Calculated properties

Calculations on the band of the Al-N stretch of NH bonded to Al and Hf (mixed with the motion of the slab's own bonds; one mode per cell) at the reacting site after the step N-H* + Hf(NEtMe)4 → N-Hf(NEtMe)3* + HNEtMe on AlN(10-10), with one NH2 on each top Al and one H on each top N (0.9 nm² cell) with r²SCAN+rVV10 (remark: noisy force constants; the product may have lower forms) yield a k_∥ (Cartesian, interatomic, along the bond) of 15.3 eV/Å² and a relative weight of the specified vibration in the band of 39 %.